Simulation summary

Calculations on a 2D slab of PtSe4Zr with PBE0@PBE yield an electron affinity of 4.12 eV.

With DFT (PBEsol), we obtain for a (0001) slab of ilmenite-type LN (space group #148) (14.2 Å thick film) an electron affinity of 2.76 eV. Experiment gives LiNbO3 (R3c) an electron affinity of 1.5 eV.

Calculations on the (100) surface of Ga5P4Sb (space group Imm2) (6.0 Å film) with DFT (PBEsol) yield an electron affinity of 4.82 eV.

With DFT-LDA, we obtain for a 2D slab of O6Sn5Zn (space group #6) (2 monolayers) (remark: doubtful) an electron affinity of 3.39 eV.